{"formula": "niccolite (nickel arsenide)", "case": "(10-10)-plane biaxial strain: +3%", "xc": "DFT (PBEsol)", "remark": "without LO-TO splitting", "highest zone-center phonon frequency [cm⁻¹]": 257}
{"formula": "Ga4In3N7", "sg": "R3m", "xc": "DFT (PBEsol)", "elastic constant C33 [GPa]": 331.0, "elastic constant C44 [GPa]": 59.52, "Poisson's ratio (Hill average)": 0.301, "Vickers hardness (empirical estimate) [GPa]": 10.97, "longitudinal speed of sound in a polycrystal [km/s]": 6.249, "transverse speed of sound in a polycrystal [km/s]": 3.335}
{"formula": "W2Mo2Se3Te5", "sg": "P3m1", "case": "(0001)-plane biaxial strain: -1.5%", "xc": "rev-vdW-DF2", "remark": "doubtful", "hole mass (harmonic mean over directions) [m_e]": 3.557}
{"formula": "L12 Ni3In", "case": "strained +3.6% in shear between [110] and [001]", "xc": "PBEsol+SOC", "net magnetic moment [μB per atom]": 0.18}
{"formula": "Co4PdNi", "sg": "P-6m2", "xc": "DFT (r2SCAN)", "elastic constant C13 [GPa]": 121.8, "elastic constant C33 [GPa]": 383.8, "elastic constant C44 [GPa]": 82.49, "largest spin moment on one atom [μB]": 1.993, "Poisson's ratio (Hill average)": 0.297, "longitudinal speed of sound in a polycrystal [km/s]": 5.987}
{"formula": "rhombohedral lanthanum aluminate", "sg": "R-3c", "case": "(10-10)-plane biaxial strain: +2%", "xc": "DFT (r2SCAN)", "energy relative to the unstrained cell [meV/atom]": 9.195, "mean in-plane stress, positive in tension [GPa]": 7.438}
{"formula": "MnPt2Zn", "sg": "R-3m", "xc": "DFT (PBEsol)", "density of states within about 0.4 eV of the Fermi level [states/eV per atom]": 0.497, "largest spin moment on one atom [μB]": 3.698}
{"formula": "Ti3V2C3N2", "sg": "I4/mmm", "case": "keeping the Hf3V2C3N2 lattice", "xc": "DFT (r2SCAN)", "density of states within about 0.2 eV of the Fermi level [states/eV per atom]": 0.547}
{"formula": "NpCu4Al8", "sg": "I4/mmm", "xc": "PET-OMat-S (machine-learned potential)", "volume [Å³ per atom]": 15.3}
{"formula": "Ta2NbGa2", "sg": "P4/mbm", "xc": "DFT (PBEsol)", "formation energy [eV per atom]": -0.33}
{"formula": "BaCu3O4", "sg": "Cmmm", "xc": "hybrid DFT (HSE06)", "remark": "doubtful", "calculated band gap [eV]": 2.46}
{"formula": "BeZn3Se4", "sg": "P-43m", "case": "+1.5% uniaxial strain along [001]", "xc": "DFT (LDA)", "calculated smallest direct gap [eV]": 1.567}